First-principles data

amorphous phase of In-Ga-Zn-O with 1:4:1 cation stoichiometry, Ga atom (bonded to 5 O; 3.97 Å from the defect) at interstitial H (charge -1; as a hydroxyl; nearest metals Ga at 2.5 Å, Zn at 2.5 Å, Ga at 2.5 Å, Ga at 2.5 Å and Ga at 2.7 Å) by DFT (r2SCAN) (remark: not checked against measurements; a learned potential made the glass; metals trap two of the electrons, and in HSE06 such forms are almost never as stable as charge +1; includes a lasting rearrangement of the glass; without the cell's charged background, about 0.2 eV higher per unit of positive charge; with the core hole its sign may differ) -> initial-state Ga 1s binding-energy shift (relative to its element's mean in the defect-free film) 0.17 eV, initial-state Ga 1s binding-energy shift (relative to the same atom without the defect) -0.18 eV
amorphous form of Ga2O3, Ga atom (bonded to 5 O; 3.83 Å from the defect) at an O vacancy (charge 0; the missing O was bonded to 3 Ga; nearest metals Ga at 1.4 Å, Ga at 1.8 Å, Ga at 2.2 Å, Ga at 2.8 Å and Ga at 3.0 Å) by DFT (r2SCAN) (remark: not checked against measurements; a learned potential made the glass; with the core hole its sign may differ) -> initial-state Ga 1s binding-energy shift (relative to its element's mean in the defect-free film) 0.07 eV, initial-state Ga 1s binding-energy shift (relative to the same atom without the defect) 0.04 eV
amorphous oxide of In and Ga in the atomic ratio 1:1, Ga atom (neighbours O at 1.84, 1.85, 1.90 and 2.11 Å; H at 1.76 Å; nearest metal Ga at 2.88 Å; 1.76 Å from the defect) at interstitial H (charge -1; as H on metal; nearest metals Ga at 1.8 Å, In at 1.9 Å, In at 3.0 Å, In at 3.6 Å and In at 3.7 Å) by DFT (r2SCAN) (remark: not checked against measurements; a learned potential made the glass; usually not the lowest form at this charge; includes a lasting rearrangement of the glass; without the cell's charged background, about 0.2 eV higher per unit of positive charge; with the core hole its sign may differ) -> initial-state Ga 1s binding-energy shift (relative to its element's mean in the defect-free film) 0.28 eV, initial-state Ga 1s binding-energy shift (relative to the same atom without the defect) 0.26 eV
amorphous In-Ga oxide (In:Ga = 1:5), Ga atom (bonded to 4 O; 3.69 Å from the defect) at interstitial H (charge +1; as a hydroxyl; nearest metals Ga at 2.4 Å, Ga at 2.5 Å, In at 2.5 Å, Ga at 2.7 Å and Ga at 3.3 Å) by DFT (r2SCAN) (remark: not checked against measurements; a learned potential made the glass; without the cell's charged background, about 0.2 eV higher per unit of positive charge; with the core hole its sign may differ) -> initial-state Ga 1s binding-energy shift (relative to its element's mean in the defect-free film) 0.53 eV, initial-state Ga 1s binding-energy shift (relative to the same atom without the defect) 0.16 eV
amorphous oxide of Ga and Zn in the atomic ratio 2:1, Ga atom (with a share of the trapped electrons; neighbours O at 1.84, 1.95 and 2.07 Å; nearest metal Ga at 2.64 Å; 1.54 Å from the defect) at an O vacancy (charge 0; the missing O was bonded to 3 Ga; nearest metals Ga at 1.4 Å, Ga at 1.5 Å, Ga at 2.8 Å, Ga at 3.4 Å and Ga at 3.6 Å) by DFT (r2SCAN) (remark: not checked against measurements; a learned potential made the glass; includes a lasting rearrangement of the glass; with the core hole its sign may differ) -> initial-state Ga 1s binding-energy shift (relative to its element's mean in the defect-free film) 0.01 eV, initial-state Ga 1s binding-energy shift (relative to the same atom without the defect) -0.11 eV
amorphous Ga-Zn oxide (Ga:Zn = 1:1), Ga atom (bonded to 5 O; 3.71 Å from the defect) at an O vacancy (charge +2; the missing O was bonded to 2 Ga and 1 Zn; nearest metals Zn at 2.1 Å, Ga at 2.1 Å, Ga at 2.5 Å, Ga at 3.1 Å and Ga at 3.7 Å) by DFT (r2SCAN) (remark: not checked against measurements; a learned potential made the glass; includes a lasting rearrangement of the glass; without the cell's charged background, about 0.2 eV higher per unit of positive charge; with the core hole its sign may differ) -> initial-state Ga 1s binding-energy shift (relative to its element's mean in the defect-free film) -0.11 eV, initial-state Ga 1s binding-energy shift (relative to the same atom without the defect) -0.13 eV
amorphous phase of In-Ga-Zn-O with 2:3:1 cation stoichiometry, Ga atom (bonded to 4 O; 2.70 Å from the defect) at an O vacancy (charge 0; the missing O was bonded to 2 In, 1 Ga and 1 Zn; nearest metals Zn at 1.4 Å, In at 1.8 Å, In at 2.3 Å, Ga at 2.7 Å and Ga at 3.8 Å) by DFT (r2SCAN) (remark: not checked against measurements; a learned potential made the glass; with the core hole its sign may differ) -> initial-state Ga 1s binding-energy shift (relative to its element's mean in the defect-free film) 0.54 eV, initial-state Ga 1s binding-energy shift (relative to the same atom without the defect) 0.30 eV
reduced-density amorphous InGaZnO4 (ρ = 4.75 g cm⁻³), Ga atom (bonded to 5 O; 3.08 Å from the defect) at an O vacancy with one H 3.0 Å away (charge -1; as H on metal; the missing O was bonded to 2 In and 1 Zn; the metals nearest to the vacant site are In at 1.4 Å, In at 2.4 Å, Zn at 2.6 Å, Ga at 3.1 Å and In at 3.7 Å) by DFT (r2SCAN) (remark: not checked against measurements; a learned potential made the glass; metals trap two of the electrons, and in HSE06 such forms are almost never as stable as charge +1; without the cell's charged background, about 0.2 eV higher per unit of positive charge; with the core hole its sign may differ) -> initial-state Ga 1s binding-energy shift (relative to its element's mean in the defect-free film) -0.03 eV, initial-state Ga 1s binding-energy shift (relative to the same atom without the defect) -0.17 eV
amorphous oxide of Ga and Zn in the atomic ratio 1:2, Ga atom (bonded to 4 O; 3.76 Å from the defect) at an O vacancy holding two H (charge 0; as two H on metals; the missing O was bonded to 4 Zn; nearest metals Zn at 1.6 Å, Zn at 1.8 Å, Zn at 2.3 Å, Zn at 2.6 Å and Zn at 3.4 Å) by DFT (r2SCAN) (remark: not checked against measurements; a learned potential made the glass; with the core hole its sign may differ) -> initial-state Ga 1s binding-energy shift (relative to its element's mean in the defect-free film) -0.37 eV, initial-state Ga 1s binding-energy shift (relative to the same atom without the defect) -0.33 eV
amorphous phase of In-Ga-Zn-O with 1:3:2 cation stoichiometry, Ga atom (bonded to 5 O; 3.31 Å from the defect) at an O vacancy holding two H (charge 0; as two H on metals; the missing O was bonded to 1 Ga and 3 Zn; nearest metals Zn at 1.7 Å, Zn at 2.0 Å, Ga at 2.3 Å, Zn at 2.9 Å and Ga at 3.2 Å) by DFT (r2SCAN) (remark: not checked against measurements; a learned potential made the glass; with the core hole its sign may differ) -> initial-state Ga 1s binding-energy shift (relative to its element's mean in the defect-free film) 0.01 eV, initial-state Ga 1s binding-energy shift (relative to the same atom without the defect) 0.14 eV
amorphous phase of In-Ga-Zn-O with 2:1:3 cation stoichiometry, Ga atom (neighbours O at 1.83, 1.93 and 1.93 Å; H at 1.59 Å; nearest metal Zn at 2.80 Å; 1.59 Å from the defect) at an O vacancy holding one H (charge -1; as H on metal; the missing O was bonded to 2 In and 1 Ga; nearest metals Ga at 2.0 Å, In at 2.4 Å, In at 2.4 Å, Zn at 3.1 Å and Ga at 3.1 Å) by DFT (r2SCAN) (remark: not checked against measurements; a learned potential made the glass; it may ionize in a larger cell; metals trap two of the electrons, and in HSE06 such forms are almost never as stable as charge +1; includes a lasting rearrangement of the glass; without the cell's charged background, about 0.2 eV higher per unit of positive charge; with the core hole its sign may differ) -> initial-state Ga 1s binding-energy shift (relative to its element's mean in the defect-free film) 0.01 eV, initial-state Ga 1s binding-energy shift (relative to the same atom without the defect) 0.13 eV
amorphous phase of In-Ga-Zn-O with 1:1:2 cation stoichiometry, Ga atom (bonded to 4 O; 3.47 Å from the defect) at an O vacancy (charge 0; the missing O was bonded to 2 In and 1 Ga; nearest metals Ga at 1.5 Å, In at 1.7 Å, In at 2.2 Å, Ga at 3.3 Å and Ga at 3.5 Å) by DFT (r2SCAN) (remark: not checked against measurements; a learned potential made the glass; with the core hole its sign may differ) -> initial-state Ga 1s binding-energy shift (relative to its element's mean in the defect-free film) -0.21 eV, initial-state Ga 1s binding-energy shift (relative to the same atom without the defect) -0.14 eV
amorphous Ga-Zn oxide (Ga:Zn = 5:1), Ga atom (with a share of the trapped electrons; neighbours O at 1.88, 1.91 and 1.94 Å; nearest metal Ga at 2.76 Å; 1.49 Å from the defect) at an O vacancy with one H 2.4 Å away (charge -1; as H on metal; the missing O was bonded to 3 Ga; the metals nearest to the vacant site are Ga at 1.5 Å, Ga at 1.7 Å, Ga at 2.1 Å, Ga at 3.1 Å and Zn at 3.4 Å) by DFT (r2SCAN) (remark: not checked against measurements; a learned potential made the glass; metals trap two of the electrons; without the cell's charged background, about 0.2 eV higher per unit of positive charge; with the core hole its sign may differ) -> initial-state Ga 1s binding-energy shift (relative to its element's mean in the defect-free film) -0.45 eV, initial-state Ga 1s binding-energy shift (relative to the same atom without the defect) -0.01 eV
amorphous In-Ga-Zn oxide (In:Ga:Zn = 1:3:6), Ga atom (bonded to 5 O; 3.45 Å from the defect) at interstitial H (charge +1; as a hydroxyl; nearest metals Zn at 2.5 Å, Ga at 2.7 Å, In at 2.8 Å, Zn at 3.0 Å and Zn at 3.1 Å) by DFT (r2SCAN) (remark: not checked against measurements; a learned potential made the glass; without the cell's charged background, about 0.2 eV higher per unit of positive charge; with the core hole its sign may differ) -> initial-state Ga 1s binding-energy shift (relative to its element's mean in the defect-free film) -0.20 eV, initial-state Ga 1s binding-energy shift (relative to the same atom without the defect) 0.00 eV
amorphous In-Ga-Zn oxide (In:Ga:Zn = 3:2:1), Ga atom (bonded to 5 O; 2.54 Å from the defect) at an O vacancy (charge +2; the missing O was bonded to 1 In, 1 Ga and 2 Zn; nearest metals In at 2.2 Å, Zn at 2.3 Å, Ga at 2.5 Å, Zn at 2.6 Å and In at 3.6 Å) by DFT (r2SCAN) (remark: not checked against measurements; a learned potential made the glass; includes a lasting rearrangement of the glass; without the cell's charged background, about 0.2 eV higher per unit of positive charge; with the core hole its sign may differ) -> initial-state Ga 1s binding-energy shift (relative to its element's mean in the defect-free film) 0.70 eV, initial-state Ga 1s binding-energy shift (relative to the same atom without the defect) 0.23 eV
amorphous oxide of In and Ga in the atomic ratio 2:1, Ga atom (bonded to 4 O; to 5 O without the defect; 2.65 Å from the defect) at interstitial H (charge -1; as H on metal; nearest metals In at 1.8 Å, In at 2.0 Å, Ga at 2.7 Å, In at 3.5 Å and In at 3.6 Å) by DFT (r2SCAN) (remark: not checked against measurements; a learned potential made the glass; usually not the lowest form at this charge; includes a lasting rearrangement of the glass; without the cell's charged background, about 0.2 eV higher per unit of positive charge; with the core hole its sign may differ) -> initial-state Ga 1s binding-energy shift (relative to its element's mean in the defect-free film) 0.09 eV, initial-state Ga 1s binding-energy shift (relative to the same atom without the defect) -0.42 eV
amorphous In-Ga-Zn oxide (In:Ga:Zn = 3:1:1), Ga atom (bonded to 5 O; to 6 O without the defect; 2.26 Å from the defect) at an O vacancy (charge 0; the missing O was bonded to 1 In and 2 Ga; nearest metals In at 1.4 Å, Ga at 1.8 Å, Ga at 2.3 Å, In at 3.5 Å and In at 3.5 Å) by DFT (r2SCAN) (remark: not checked against measurements; a learned potential made the glass; it may ionize in a larger cell; with the core hole its sign may differ) -> initial-state Ga 1s binding-energy shift (relative to its element's mean in the defect-free film) 0.01 eV, initial-state Ga 1s binding-energy shift (relative to the same atom without the defect) 0.33 eV
amorphous In-Ga oxide (In:Ga = 1:2), Ga atom (bonded to 5 O; 3.68 Å from the defect) at an O vacancy (charge 0; the missing O was bonded to 1 In and 2 Ga; nearest metals Ga at 1.5 Å, In at 1.5 Å, Ga at 2.5 Å, Ga at 3.3 Å and In at 3.4 Å) by DFT (r2SCAN) (remark: not checked against measurements; a learned potential made the glass; with the core hole its sign may differ) -> initial-state Ga 1s binding-energy shift (relative to its element's mean in the defect-free film) 0.58 eV, initial-state Ga 1s binding-energy shift (relative to the same atom without the defect) 0.39 eV
amorphous oxide of Ga and Zn in the atomic ratio 1:5, Ga atom (neighbours O at 1.86, 1.92 and 2.05 Å; H at 1.71 Å; nearest metal Ga at 2.58 Å; 1.43 Å from the defect) at an O vacancy holding one H (charge -1; as H on metal; the missing O was bonded to 2 Ga and 1 Zn; nearest metals Ga at 1.4 Å, Ga at 1.6 Å, Zn at 1.7 Å, Zn at 3.2 Å and Zn at 3.3 Å) by DFT (r2SCAN) (remark: not checked against measurements; a learned potential made the glass; it may ionize in a larger cell; metals trap two of the electrons, and in HSE06 such forms are almost never as stable as charge +1; without the cell's charged background, about 0.2 eV higher per unit of positive charge; with the core hole its sign may differ) -> initial-state Ga 1s binding-energy shift (relative to its element's mean in the defect-free film) 0.15 eV, initial-state Ga 1s binding-energy shift (relative to the same atom without the defect) 0.15 eV
amorphous phase of In-Ga-Zn-O with 1:1:4 cation stoichiometry, Ga atom (bonded to 5 O; 3.82 Å from the defect) at an O vacancy with one H 3.4 Å away (charge -1; as H on metal; the missing O was bonded to 1 Ga and 2 Zn; the metals nearest to the vacant site are Zn at 1.6 Å, Zn at 1.7 Å, Zn at 2.1 Å, Zn at 2.2 Å and Zn at 3.3 Å) by DFT (r2SCAN) (remark: not checked against measurements; a learned potential made the glass; it may ionize in a larger cell; metals trap two of the electrons, and in HSE06 such forms are almost never as stable as charge +1; includes a lasting rearrangement of the glass; without the cell's charged background, about 0.2 eV higher per unit of positive charge; with the core hole its sign may differ) -> initial-state Ga 1s binding-energy shift (relative to its element's mean in the defect-free film) -0.14 eV, initial-state Ga 1s binding-energy shift (relative to the same atom without the defect) 0.19 eV
amorphous phase of In-Ga-Zn-O with 2:1:2 cation stoichiometry, Ga atom (bonded to 4 O; 2.93 Å from the defect) at an O vacancy holding two H (charge +2; as one H on metal and a hydroxyl; the missing O was bonded to 1 In, 1 Ga and 1 Zn; nearest metals Ga at 1.7 Å, In at 2.3 Å, Zn at 2.4 Å, In at 3.3 Å and Zn at 3.4 Å) by DFT (r2SCAN) (remark: not checked against measurements; a learned potential made the glass; without the cell's charged background, about 0.2 eV higher per unit of positive charge; with the core hole its sign may differ) -> initial-state Ga 1s binding-energy shift (relative to its element's mean in the defect-free film) -0.06 eV, initial-state Ga 1s binding-energy shift (relative to the same atom without the defect) 0.14 eV